Calculations on Ti4C3O (R-3m) with r2SCAN+rVV10 yield a mean density of states in a window of roughly ±0.2 eV centred on EF of 0.385 states/eV per atom.

Calculations on a (100)-oriented film of CaZn2GaAl (~10 Å thick ({100} of the parent tetragonal lattice)) with DFT-LDA yield a mean density of states in a window of roughly ±0.2 eV centred on EF of 0.408 states/eV per atom.

With B1WC, we obtain for ScAs3S6 (P21/m) a calculated widest DOS gap near the Fermi level EF of 1.313 eV and a calculated HOMO-LUMO gap of 1.313 eV.

With PBEsol+DMFT, we obtain for Ni substituting for Ag (site 1 of 3) in Ag6TaNbTe8 (P-4m2) (1 in 12) a maximum long-time d-shell magnetic moment in the paramagnetic phase of 0.777 μ_B and a maximum instantaneous local moment of a d shell of 1.725 μ_B.

Calculations on a neutral platinum self-interstitial (Pt_i) in Pt5ZnAs (P4/mmm) (supercell of 28 atoms) with r²SCAN yield a maximum atomic displacement in the host lattice of 0.457 Å.

With GGA-PBEsol, we obtain for 2H-AlP (11-20) (thickness t = 11.6 Å) a conduction band minimum below the vacuum level of 4.1 eV.

With GGA-PBEsol, we obtain for the (110) surface of NdN (Fm-3m) (3.5 Å film) an average distance from each atom to its closest neighbor of 2.175 Å, a film thickness t from the outermost nuclear positions of 1.715 Å and a minimum interatomic distance of 2.175 Å.

With SCAN+rVV10, we obtain for Sb4TeSe3Br4 (P3m1) a harmonic mean of the directional hole effective masses of 0.707 m_0 and an enthalpy of mixing ΔH_mix from the P3m1 end members SbTeBr and SbSeBr of 2.934 meV/atom.

With r²SCAN, we obtain for the (10-11) surface of Au6Zn8Ga (R-3) (11.9 Å film) an average distance from each atom to its closest neighbor of 2.558 Å, a film thickness t from the outermost nuclear positions of 10.23 Å and a minimum interatomic distance of 2.513 Å.

With GGA-PBEsol, we obtain for Ca3Sn (0001) (P63/mmc) (thickness t = 8.3 Å) a calculated bandgap energy of 0.0 eV.

With r2SCAN+SOC, we obtain for Hg2Zn3SeTe4 (11-20) (R3m) (thickness t = 8.7 Å) (remark: doubtful: it includes the strain energy of another functional's geometry) a γ_surf of 0.2 J/m^2.

Calculations on zirconium incorporated on the titanium sublattice (Zr_Ti) in TiIrGe (P63/mmc) (1/12 substitution) with r2SCAN+rVV10 yield a ΔE_sub of -0.1 eV.

With DFT-LDA, we obtain for Pd substituting for Pt in Ta4Pt (I4/m) (1 in 5) (remark: doubtful: it includes the strain energy of another functional's geometry) a ΔE_sub of 0.8 eV.

With PET-MAD-S 1.6 (machine-learned potential), we obtain for Au5Zn4Al (P4/mmm) (remark: doubtful: it relaxed to a cell whose proportions differ from the given one's by over 8%) a lowest q = 0 optical phonon frequency ν_opt (minus sign if imaginary) of 29.30 cm-1.

Calculations on V substituting for Mo (site 1 of 8) in Ta3WMo8 (P1) (1 in 16) with HSE yield a mean density of states in a window of roughly ±0.4 eV centred on EF of 0.380 states/eV per atom.

With HSE, we obtain for copper incorporated on the silicon sublattice (Cu_Si) in TbNi2Si2 (I4/mmm) (1/10 substitution) (remark: doubtful: the cells may be in different spin or electronic states, so their differences needn't come from the stated change) a mean density of states in a window of roughly ±0.4 eV centred on EF of 0.247 states/eV per atom, a spin polarization ratio near the Fermi energy of 7.33 %, a net spin magnetic moment per cell of 37.09 μ_B and a maximum atom-resolved spin moment of 6.119 μ_B.